Computed values

## Ca2Cd2AlAs (space group P-6), +1% biaxial strain in the (0001) plane
DFT-PBEsol results
D(E) averaged from about 0.4 eV below to about 0.4 eV above EF: 0.298 states/eV per atom
E_strained − E_unstrained: 1.008 meV atom⁻¹
direction-averaged in-plane stress σip (positive for tension): 0.730 GPa

## PbSi2S (space group #8), at 3 GPa
rev-vdW-DF2 results
D(E) averaged from about 0.4 eV below to about 0.4 eV above EF: 0.304 states/eV per atom

## HfTi3AlN3 (space group #187), -2% uniaxial strain along [11-20]
DFT-PBEsol results
D(E) averaged from about 0.4 eV below to about 0.4 eV above EF: 0.271 states/eV per atom
E_strained − E_unstrained: 5.354 meV atom⁻¹
stress along the uniaxial loading direction (positive for tension): -7.305 GPa

## Mg3Cu3S5Se (space group #156)
DFT-r2SCAN results
D(E) averaged from about 0.4 eV below to about 0.4 eV above EF: 0.532 states/eV per atom